Computed values

At the r2SCAN+rVV10 level, PhSH adsorbed on bare Cu2O(111) (coverage 0.81 per nm², intact) (remark: not checked against measurements) shows an E_ad (negative values indicate attraction to the surface) of -1.80 eV.
According to transition-state theory on optB88-vdW//r2SCAN+rVV10, the reaction [C6H6N]* + SiH2I2 → I* + [C6H6N]SiH2I* at a full inhibitor layer of aniline (bound by aniline → C6H6N* + ½ H2; 4.5 per nm²), less one molecule per cell, on clean TiN (100) facet (1.78 nm² cell, gas at 10 Pa) (remark: not checked against measurements; a product has no bond to the surface, and might desorb; other bonds change too; the product can fall back, so it assumes a further step that takes 1 s; with estimated vibrations) has a log10(net TOF / s⁻¹) at 250 °C, without competing reactions of -8.0, a log10(net TOF / s⁻¹) at 400 °C, without competing reactions of -9.1 and a log10(net TOF / s⁻¹) at 550 °C, without competing reactions of -9.8.
According to detailed balance with unit sticking on r2SCAN+rVV10//rev-vdW-DF2, surface-bound SiBr₃N(CH₃)₂ on silicon-terminated TaSi₂(101̄2) (remark: the same calculation in rev-vdW-DF2 missed its lab check on binding energies) has a common logarithm of the desorption rate coefficient k_des in s⁻¹ at 200 °C of 10.4, a common logarithm of the desorption rate coefficient k_des in s⁻¹ at 300 °C of 11.8 and a common logarithm of the desorption rate coefficient k_des in s⁻¹ at 400 °C of 12.7.
At the transition-state theory on rev-vdW-DF2//r2SCAN+rVV10 level, the reaction O-Ru(EtCp)* + O3 → O-Ru(EtCpO3)* (oxidant's insertion; following O-H* + Ru(EtCp)(dmpd) → O-Ru(EtCp)* + Hdmpd; the grafted Ru is bonded to one O and one OH of the surface; dmpd = 2,4-dimethylpentadienyl) on silanol-terminated SiO₂(101) in the α-cristobalite structure, α_OH = 4.9 OH/nm² (single silanols only) (1.63 nm² cell) (remark: not checked against measurements; a spin crossing wasn't calculated; its electronic state is in doubt; one determinant describes ozone poorly; the surface has already gained unpaired spins) shows a log10 of the rate constant in s⁻¹ from the adsorbed state at 100 °C of 2.1, a log10 of the rate constant in s⁻¹ from the adsorbed state at 200 °C of 4.4, a log10 of the rate constant in s⁻¹ from the adsorbed state at 300 °C of 6.0 and a log10 of the rate constant in s⁻¹ from the adsorbed state at 400 °C of 7.0.
According to a collision-limit estimate on ωB97M-V//PBE0-D3(BJ) with Lindemann falloff, the gas-phase reaction CH3C(CH2)CH3 → CH3C(CH2)CH2 + H (remark: not checked against measurements) has a log10(k_max / s⁻¹) at 300 °C in 100 Pa N₂, with k_max an upper bound on the rate constant of -16.1.
At the ωB97M-V//ωB97X-D3(BJ) level, an intermediate minimum on the potential energy surface for the gas-phase ligand exchange Ti(CH₃)Cl₃ + AlH₃ → TiH(CH₃)Cl₂ + AlH₂Cl (singlet, with both the old and the new bonds) (remark: not checked against measurements) shows a ΔH(298 K) relative to separated reactants of -81.0 kJ mol⁻¹.
At the ωB97M-V/SMD//B3LYP-D4 with no outer waters level, the reaction [Ca(H₂O)₉]²⁺ + SO₄²⁻ ⇌ [Ca(SO₄)(H₂O)₅] + 4 H₂O in aqueous solution (ligand, in any protonation state: sulfate) (remark: this method missed its lab check; the method's mean absolute error on like measurements is 8.1 log units) shows a log10 K_assoc at T = 25 °C of 11.9 and a standard free energy of reaction (ΔG°_r, 25 °C) of -67.9 kJ mol⁻¹.
At the ωB97M-V//ωB97X-D3(BJ) level, gaseous GaF2(thf) (name: difluoro(tetrahydrofuran)gallium) (remark: not checked against measurements) shows an adiabatic EA with the anion optimized to a complex of weakly interacting fragments of 2.40 eV.
According to a collision-limit estimate on PBE0-D3(BJ), the gas-phase reaction BCl2(NH2) → BCl(NH2) + Cl (remark: not checked against measurements) has a common logarithm of an upper bound on the high-pressure-limit rate constant in s⁻¹ at 200 °C of -37.5, a common logarithm of an upper bound on the high-pressure-limit rate constant in s⁻¹ at 300 °C of -28.0 and a common logarithm of an upper bound on the high-pressure-limit rate constant in s⁻¹ at 400 °C of -21.3.
At the r2SCAN+rVV10 on r2SCAN geometries level, interstitial Ge in amorphous SiO₂ (charge 0, mean over cells) (remark: not checked against measurements; a learned potential made the glass; an electronic state is unsure) shows an E_m (10 Å, from lowest-energy site) of 1.95 eV.
According to HSE06 on r2SCAN geometries, a Zn atom (bonded to 4 O; 2.71 Å from the defect) at interstitial H (charge -1; as H on metal; nearest metals In at 1.8 Å, Ga at 2.6 Å, Zn at 2.7 Å, Zn at 2.7 Å and In at 2.7 Å) in amorphous oxide with a metal composition of In:Ga:Zn = 2:1:1 (remark: such values missed their lab check; a learned potential made the glass; usually not the lowest form at this charge; includes a lasting rearrangement of the glass) has a nuclear quadrupole coupling constant C_Q of ⁶⁷Zn of 18.4 MHz.
At the r2SCAN level, an O interstitial defect paired with substitutional S in diamond-cubic Ge (at the measured lattice, charge 0, C1 symmetry, local vibrational mode: the 4th highest of 4) shows a mode kinetic energy fraction on the defect S of 0.40, a fractional contribution to the mode kinetic energy from a Ge neighbour 1.75 Å away from the O of the defect of 0.24, a fractional contribution of a nearby germanium atom to the kinetic energy of the mode (greater of 2 such contributions) of 0.08, a squared amplitude of the normalized mass-weighted eigenvector on a nearby Ge atom (smaller value of 2 such atoms) of 0.07, a fractional contribution to the mode kinetic energy from a Ge neighbour 2.32 Å away from the S of the defect of 0.07 and an angular deviation from ⟨110⟩ of the motion of the sulfur atom in the defect of 20 °.
At the B2GP-PLYP-D3(BJ)//ωB97X-D3(BJ) level, the gas-phase dissociative ionization e⁻ + MoO2MeCl → MoO2Cl⁺ + CH3 + 2 e⁻ (remark: not checked against measurements) shows a thermochemical threshold at 0 K of 12.11 eV.
At the r2SCAN-D4//ωB97X-D3(BJ) level, the gas-phase ligand exchange Ru(MeCp)2 + AlH3 → RuH(MeCp) + AlH2(MeCp) (remark: not checked against measurements) shows an enthalpy of the singlet transition state for step 1 of 2 relative to the separated reactants at 298 K of 54.0 kJ mol⁻¹.
At the ωB97X-D3(BJ) level, gaseous SiMe2(OSiMe3)2⁺ (doublet, cation of: octamethyltrisiloxane) shows a min. Hirshfeld spin pop., single CH₃ unit of 0.00, a maximum Hirshfeld spin on an individual CH₃ fragment of 0.67, a lowest Hirshfeld spin population on a single Si atom of 0.00, a maximum Hirshfeld spin population on a single Si atom of 0.14, a lowest Hirshfeld spin population on a single O atom of 0.00 and a maximum Hirshfeld spin population on a single O atom of 0.07.
At the ωB97X-D3(BJ) level, gaseous GeCl4 (name: germanium tetrachloride) shows a r(Ge-Cl) (center to ligand) of 2.108 Å, a Cl-Ge-Cl bond angle (min.) of 109 ° and a widest Cl–Ge–Cl angle of 110 °.
According to LAK on r2SCAN geometries, an O vacancy holding one H (charge 0; as H on metal; the missing O was bonded to 3 Ga; nearest metals Ga at 1.7 Å, Ga at 2.2 Å, Ga at 2.4 Å, Ga at 3.1 Å and Zn at 3.5 Å) in amorphous Ga-Zn oxide (Ga:Zn = 5:1) (remark: not checked against measurements; a learned potential made the glass; this form is never the stable one in HSE06) has a standard deviation of the complete electron paramagnetic resonance line shape from hyperfine coupling to indium, gallium and hydrogen nuclei of 160.3 mT, an rms width of the whole ESR spectrum from In, Ga and H hyperfine coupling with the dominant nucleus omitted of 8.8 mT and a spin delocalization (participation ratio, fraction of the ~170-atom cell) of 0.022.
At the r2SCAN level, Al₂O₃ [R3̄c] (corundum-type structure, in shear on (0001) along [-1100], other stresses relaxed) (remark: not checked against measurements; in r2SCAN an instability sets in before the peak) shows a shear strain (engineering) at peak stress of 21 %.
According to r2SCAN, a H interstitial defect paired with an As monovacancy in CuAu-I ordered GaInAs₂ [P4̄m2] (an ordered alloy, in its lowest form at each charge) (remark: not checked against measurements) has a relaxation volume ΔV_rel of the 0 charge state of -10.1 Å^3, a slope of the defect formation energy versus biaxial strain in the (001) plane (tensile positive) for charge state 0 of 100 meV/%, a formation energy change per unit tensile strain under uniaxial stress along [100] (tetragonal axes), lowest value over orientations, q = 0 of -30 meV/% and a max. dE_f/dε over orientations (uniaxial stress ∥ [100], tetragonal cell, tensile ε > 0, q = 0) of 129 meV/%.
According to r2SCAN+rVV10, cation–anion codoped Pca2₁ HfO₂ (Y on 12.5% of cation sites, F on 6.25% of anion sites) (stress-free, one quasi-random Hf28Y4O60F4 cell, single domain, axis 1 the long one and 3 along the polarization as counted from fluorite) (remark: not checked against measurements) has an elastic tensor component C44 of 88 GPa, an elastic tensor component C55 of 90 GPa and an elastic tensor component C66 of 125 GPa.
At the PBEsol on r2SCAN+rVV10 geometries level, an unsupported (001) nanosheet comprising 12 cationic layers of orthorhombic Pca21-HfO₂ (polar axis c, with 1 × (OH⁻ added on the positive face and H⁺ added on the negative face) per 26 Å² cell) (remark: not checked against measurements) shows a surface formation energy (mean of both faces, relative to the crystal and free H2O at 0 K) of 1.3 J/m^2, an E_rel w.r.t. monoclinic P21/c bulk and H₂O(g) at 0 K of 233.4 meV per cation and an energy of the uncleaved crystal above the bulk monoclinic phase (space group P21/c) of 60.0 meV per cation.
According to harmonic transition-state theory on RPBE//rev-vdW-DF2, MoOCl₄* → MoCl₄* + O* on Mo(110) precovered with 10.7 H/nm² (1.12 nm² cell) (remark: the layer rearranges into a higher form than its reference, and a lower one may exist; no saddle, as the path falls straight to the products; may be too fast, as any rise to the separated fragments isn't counted) has a log10 of the reactive uptake coefficient at 300 °C, excluding site blocking by the layer of 0.0.
According to PBEsol, the band of the bend of SiH bonded to two Ge and Si (2 modes per cell) at the reacting site after the step SiH4(g) → SiH3* + H* (at the two atoms of one dimer (bare Si and bare Si)) on clean Si0.25Ge0.75(001)-2×1 (2.5 nm² cell) (remark: the product may have lower forms) has an intensity-weighted mean harmonic frequency of 574 cm-1.
According to harmonic transition-state theory on optB88-vdW//rev-vdW-DF2, the reaction SiBr* + H* → HBr* + Si* on Si-terminated C54-TiSi2(111) (remark: the same calculation in rev-vdW-DF2 missed its lab check on barriers; only an estimate, as no saddle converged) has a common logarithm of the rate constant of the forward reaction in s⁻¹ per site, at 200 °C and unit coverages of -1.6, a common logarithm of the rate constant of the forward reaction in s⁻¹ per site, at 300 °C and unit coverages of 1.1 and a common logarithm of the rate constant of the forward reaction in s⁻¹ per site, at 400 °C and unit coverages of 3.0.
According to scalar-relativistic Hartree-Fock, an isolated system of one neutral phosphorus atom and one neutral ruthenium atom (lowest electronic state found, relative to the separate atoms) (remark: not checked against measurements) has an interatomic potential at 0.2 Å of 11804.1 eV, an interatomic potential at 0.25 Å of 7232.1 eV, an interatomic potential at 0.3 Å of 4759.3 eV, an interatomic potential at 0.35 Å of 3320.0 eV, an interatomic potential at 0.4 Å of 2355.4 eV and an interatomic potential at 0.45 Å of 1679.5 eV.
At the ωB97M-V//ωB97X-D3(BJ) level, gaseous IrOF (name: fluorooxoiridium) shows an E(cation, optimized) − E(cation, neutral geometry) of -0.06 eV and an anion energy change on optimisation from the neutral molecule's geometry of -0.27 eV.
According to ωB97M-V//r2SCAN+rVV10, the reaction SiH3CH3(g) → SiH2CH3* + H* (dissociative adsorption) at two neighbouring atoms of a step's edge (bare Si and bare Si) on otherwise H-covered 4H-SiC(000-1) with bilayer steps (2.62 nm² cell) (remark: not checked against measurements; a structure isn't fully relaxed; its electronic state is in doubt) has an adsorption energy of the reactant before it reacts (negative values mean binding) of -0.32 eV and an E(product) − E(separated reactants) of -3.39 eV.
According to HSE06, interstitial H near the a-Al₂O₃/a-In₃GaZn₂O₈ interface (3.2 Å into the amorphous Al2O3 from interface 1, bonded to 1 O at charge +1, bonded to 2 Al + 1 Zn at charge -1) (remark: one site in one model; a metastable level; its depth differs with its charge; this method missed its lab check) has a (0/-1) charge transition level above the a-In₃GaZn₂O₈ VBM of 2.23 eV, an E_CBM(a-In₃GaZn₂O₈) − ε(0/-1) of 0.03 eV, a (0/-1) charge transition level above the a-Al₂O₃ VBM of 2.22 eV and an E_CBM(a-Al₂O₃) − ε(0/-1) of 3.22 eV.
According to r2SCAN-D4//ωB97X-D3(BJ), the gas-phase dissociative ionization e⁻ + SnH2Et2 → SnH2Et⁺ + C2H5 + 2 e⁻ (remark: not checked against measurements) has a thermochemical threshold at 0 K of 9.54 eV.
According to PBEsol, polar orthorhombic (Pca21) HfO₂ with Ti on 9.38% of the cation sites (stress-free, one quasi-random Hf29Ti3O64 cell) (remark: not checked against measurements) has a lattice parameter a of 5.221 Å, a cell parameter b of 4.988 Å and a unit-cell dimension along the c axis of 5.023 Å.
According to rev-vdW-DF2, a bilayer of α-In2Se3-type Ga2Se3 (fourfold side down) on α-In2Se3-type Ga2Se3 (fourfold side up) sliding from AcBbA BcCaB to AcBbA CaAbC stacking (sites lettered from the bottom, anions in capitals) (remark: the same calculation in r2SCAN+rVV10 missed its lab check; sensitive to the choice of valence shells) has a domain wall width w_shear (FK model) of 3.76 nm.
At the r2SCAN+rVV10 level, cation-deficient wurtzite Zn₀.₆₇Mg₀.₃₃O with 4.17% of cation sites vacant to compensate Hf on 4.17% of cation sites (stress-free, one quasi-random Zn28Mg16Hf2O48 cell) shows a mean basal-plane Born effective charge of O (⊥ c) of -1.96 e and an average cc component of the Born effective charge tensor of O of -2.07 e.